HSE06 run on Sr4PtAg in P4/mmm, neutral Pt interstitial (Pt_i), relative to the pure elements, supercell of 24 atoms (remark: doubtful: it includes the strain energy of another functional's geometry) finished: defect formation energy = -2.1 eV
PET-OMat-S (machine-learned potential) run on Ga7P3As4 in R3m, neutral As vacancy (site 2 of 4), 42-atom cell, from the pure elements finished: defect formation energy = 2.8 eV
MACE-MPA-0+D3(BJ) (machine-learned potential) run on InGa2As3 in P1, neutral Ga interstitial, 36-atom cell, from the pure elements finished: defect formation energy = 1.9 eV
r2SCAN+D3(BJ) run on NaSrRhF6 in P312, neutral Cu in an interstitial position (Cu_i), relative to the pure elements, supercell of 27 atoms finished: defect formation energy = 2.1 eV
PET-OMAD-S (machine-learned potential) run on YHfSb in P4/nmm, neutral Y-on-Hf antisite (Y_Hf), relative to the pure elements, supercell of 24 atoms finished: defect formation energy = 0.0 eV
PBEsol run on Ba2Cu2HfS5 in C2/m, neutral Cu vacancy, 30-atom cell, from the pure elements finished: defect formation energy = 1.0 eV
PBEsol run on In3Ga2Al3As8 in Cm, neutral As-on-Al antisite (As_Al) (site 2 of 3), relative to the pure elements, supercell of 48 atoms finished: defect formation energy = 2.0 eV
LDA run on Ti3NbC2N2 in Cmmm, neutral Ti-site vacancy (V_Ti) (next to 2 C and 4 N), relative to the pure elements, supercell of 32 atoms (remark: doubtful: it includes the strain energy of another functional's geometry) finished: defect formation energy = 5.0 eV
r2SCAN run on Nb3Ru4Ga in R-3m, neutral Nb-site vacancy (V_Nb) (14-fold site), relative to the pure elements, supercell of 32 atoms finished: defect formation energy = 1.1 eV
optB86b-vdW run on Nb2PtSi2 in P4/mbm, neutral Si-site vacancy (V_Si), relative to the pure elements, supercell of 30 atoms (remark: doubtful: it includes the strain energy of another functional's geometry) finished: defect formation energy = 1.6 eV
PBEsol run on HfFe4Al in F-43m, neutral Hf-on-Al antisite, 24-atom cell, from the pure elements finished: defect formation energy = 0.0 eV
LDA run on TiTaWMo in F-43m, neutral Mo-on-W antisite (Mo_W), relative to the pure elements, supercell of 32 atoms (remark: doubtful: it includes the strain energy of another functional's geometry) finished: defect formation energy = -0.2 eV